Computed values

BaSrZr2O6 (space group Fm-3m), -0.8% biaxial strain in the (111) plane by DFT-PBEsol → energy relative to the unstrained cell 1.862 meV/atom, mean in-plane stress, positive in tension -2.381 GPa
copper nickel oxide CuNiO4, free-standing 2D crystal, +2% biaxial strain in its plane by PET-OMat-S (machine-learned potential) → energy relative to the unstrained cell 6.897 meV/atom, mean in-plane stress, positive in tension 2.212 N/m
Sr2HfTiO6 (space group Amm2), +1.5% biaxial strain in the (001) plane by DFT-r2SCAN → energy relative to the unstrained cell 5.965 meV/atom, mean in-plane stress, positive in tension 4.754 GPa
27R-carborundum, -1.6% uniaxial strain along [11-20] by Vashishta (force field) → energy relative to the unstrained cell 2.805 meV/atom, uniaxial stress, positive in tension -5.474 GPa